The reaction SiH2Cl* → SiHCl* + H* (decomposition of an adsorbed fragment; the group's H moves to a surface Si atom that is two bonds from its site, and its Si atom bonds to a surface Si atom that is two bonds from its site) at the two atoms of one dimer (Si-SiH2Cl and Si-Cl) on otherwise clean Si(001)-2×1 with in-plane strain ε∥ = −3.0% (2.22 nm² surface cell) was studied in transition-state theory on RPBE//r2SCAN+rVV10 (remark: r2SCAN+rVV10 missed its lab check on barriers; a state with two lone dangling bonds may have a lower, spin-polarized form; the saddle may be that of another motion), where its common logarithm of the reaction rate constant over the barrier (s⁻¹) at T = 400 °C equals 4.7, its common logarithm of the reaction rate constant over the barrier (s⁻¹) at T = 600 °C equals 6.4, its common logarithm of the reaction rate constant over the barrier (s⁻¹) at T = 800 °C equals 7.6 and its common logarithm of the reaction rate constant over the barrier (s⁻¹) at T = 1000 °C equals 8.3.
The reaction O-H* + SiMe3Cl → O-SiMe2Cl* + CH4 (first ligand exchange) on amorphous SiO2 with 4.1 OH per nm² (1.45 nm² cell) was studied in transition-state theory on ωB97M-V//r2SCAN+rVV10 with a CCSD(T) cluster correction (remark: r2SCAN+rVV10 missed its lab check on barriers; one patch of a glass that a learned potential made), where its log10 of the surface reaction rate constant in s⁻¹, starting from the adsorbed state, at 300 °C equals -7.2 and its log10 of the surface reaction rate constant in s⁻¹, starting from the adsorbed state, at 400 °C equals -4.4.
Within transition-state theory on HSE06-D3(BJ)//r2SCAN+rVV10 with a CCSD(T) cluster correction, the reaction Si2H6(g) → SiH3* + SiH3* (dissociative adsorption; SiH3 goes to the Ge atom and SiH3 to the Si atom) at two bonded surface atoms (bare Si and bare Ge) on otherwise H-terminated Si(110) (1.25 nm² surface cell) (remark: r2SCAN+rVV10 missed its lab check on barriers) is found to have a log10 of the surface reaction rate constant in s⁻¹, starting from the adsorbed state, at 800 °C of 8.8 and a log10 of the surface reaction rate constant in s⁻¹, starting from the adsorbed state, at 1000 °C of 9.3.
Within transition-state theory on rev-vdW-DF2//r2SCAN+rVV10, the reaction Pb (adatom) + Si (top layer) → Pb (top layer) + Si (adatom) (an adatom's exchange into the top layer) on bare Si(001)-(2×1) surface, biaxial strain −1.5% (2.29 nm² surface cell) (remark: not checked against measurements; a higher saddle may lie on the way; a structure isn't fully relaxed) is found to have a common logarithm of the reaction rate constant over the barrier (s⁻¹) at T = 400 °C of 3.1, a common logarithm of the reaction rate constant over the barrier (s⁻¹) at T = 600 °C of 5.3, a common logarithm of the reaction rate constant over the barrier (s⁻¹) at T = 800 °C of 6.8 and a common logarithm of the reaction rate constant over the barrier (s⁻¹) at T = 1000 °C of 7.7.
The reaction Ge-H* + MoO2Cl2 → Ge-MoO2Cl* + HCl (ligand exchange on a hydrogen-ended surface) on H-passivated Ge(111), one H per top Ge (1.25 nm² surface cell) was studied in transition-state theory on r2SCAN+rVV10 (remark: not checked against measurements), where its log10 of the surface reaction rate constant in s⁻¹, starting from the adsorbed state, at 300 °C equals 2.9 and its log10 of the surface reaction rate constant in s⁻¹, starting from the adsorbed state, at 400 °C equals 4.3.
The reaction MoO2Cl* → MoO2* + Cl* (further dissociation; following MoO2Cl2 → MoO2Cl* + Cl*; the grafted Mo is bonded to one N and one Ti of the surface) on clean TiN(100) (1.16 nm² surface cell) was studied in transition-state theory on rev-vdW-DF2//r2SCAN+rVV10 (remark: not checked against measurements; other bonds change too), where its common logarithm of the reaction rate constant over the barrier (s⁻¹) at T = 100 °C equals -2.3, its common logarithm of the reaction rate constant over the barrier (s⁻¹) at T = 200 °C equals 0.9, its common logarithm of the reaction rate constant over the barrier (s⁻¹) at T = 300 °C equals 3.0 and its common logarithm of the reaction rate constant over the barrier (s⁻¹) at T = 400 °C equals 4.5.
Within transition-state theory on RPBE//r2SCAN+rVV10, the reaction SiH3* + H* → SiH2* + H2(g) (elimination from an adsorbed fragment; the group's H leaves with the other site's H, and its Si atom bonds to that site) at an atom of a step's edge and the lower terrace's nearest (C-SiH3 and Si-H) on bilayer-stepped 4H-SiC(0001), otherwise H-saturated (2.62 nm² surface cell) (remark: not checked against measurements; a lower path may exist) is found to have a log10 of the rate constant in s⁻¹ from the start of the path at 1100 °C of 3.1, a log10 of the rate constant in s⁻¹ from the start of the path at 1350 °C of 4.6 and a log10 of the rate constant in s⁻¹ from the start of the path at 1600 °C of 5.8.
The etch step *MoCl3 + *Cl → MoCl4(g) (the Mo is an adatom, and takes Cl from the terrace) on Mo(110) with 3.6×10¹⁴ cm⁻² Cl adsorbed on the terrace (1.12 nm² surface cell) was studied in transition-state theory on r2SCAN+rVV10 (remark: not checked against measurements; the products lie above the transition state), where its log10(k [s⁻¹]) of the activated step at 25 °C equals 2.4, its log10(k [s⁻¹]) of the activated step at 250 °C equals 7.1 and its log10(k [s⁻¹]) of the activated step at 600 °C equals 9.6.
Within transition-state theory on HSE06-D3(BJ)//r2SCAN+rVV10, the reaction Si3H8(g) + H* → SiH3* + Si2H6(g) (exchange with a surface group; the molecule's Si atom gives one of its own H atoms to the leaving group, and takes the surface's) at a surface Si atom on H-covered Si0.75Ge0.25(001)-2×1, strained to the lattice of Si (−1.0%) (2.36 nm² cell) (remark: not checked against measurements; one random arrangement of the alloy) is found to have a log10 of the surface reaction rate constant in s⁻¹, starting from the adsorbed state, at 800 °C of 4.0 and a log10 of the surface reaction rate constant in s⁻¹, starting from the adsorbed state, at 1000 °C of 5.5.
The etch step *AlF + HF(g) → *AlF-F + H (on 1 O) (HF splitting its H-F bond) on amorphous Al2O3 with 7.2 F per nm² (at a site with one Al that starts bonded to F at 1.78, O at 1.80, O at 1.88, O at 1.88 and O at 1.88 Å, 1.11 nm² cell) was studied in transition-state theory on r2SCAN+rVV10 (remark: not checked against measurements; a lower path may exist; a surface atom is also pulled from its site; one patch of a glass that a learned potential made; one site of one small amorphous model; the surface is metastable, as it has a lower form), where its log10 k (k in s⁻¹, reaction from the adsorbed state, 25 °C) equals 6.9, its log10 k (k in s⁻¹, reaction from the adsorbed state, 250 °C) equals 9.6 and its log10 k (k in s⁻¹, reaction from the adsorbed state, 600 °C) equals 11.0.
The reaction MoO2Cl2 → MoO2Cl* + Cl* (dissociative adsorption) on (101)-oriented anatase TiO2 with a clean surface (1.16 nm² surface cell) was studied in transition-state theory on HSE06-D3(BJ)//r2SCAN+rVV10 (remark: r2SCAN+rVV10 missed its lab check on barriers; a lower path may exist), where its log10 of the surface reaction rate constant in s⁻¹, starting from the adsorbed state, at 100 °C equals 8.1, its log10 of the surface reaction rate constant in s⁻¹, starting from the adsorbed state, at 200 °C equals 9.0, its log10 of the surface reaction rate constant in s⁻¹, starting from the adsorbed state, at 300 °C equals 9.6 and its log10 of the surface reaction rate constant in s⁻¹, starting from the adsorbed state, at 400 °C equals 10.0.
Within transition-state theory on HSE06-D3(BJ)//r2SCAN+rVV10, the reaction O-H* + Ti(OiPr)4 → O-Ti(OiPr)3* + iPrOH (first ligand exchange) on a-HfO2 with 6.7 OH/nm² (1.19 nm² surface cell) (remark: r2SCAN+rVV10 missed its lab check on barriers; crowded by its periodic images; one patch of a glass that a learned potential made; the products lie above the transition state) is found to have a log10 of the surface reaction rate constant in s⁻¹, starting from the adsorbed state, at 100 °C of 6.9, a log10 of the surface reaction rate constant in s⁻¹, starting from the adsorbed state, at 200 °C of 8.1, a log10 of the surface reaction rate constant in s⁻¹, starting from the adsorbed state, at 300 °C of 8.8 and a log10 of the surface reaction rate constant in s⁻¹, starting from the adsorbed state, at 400 °C of 9.3.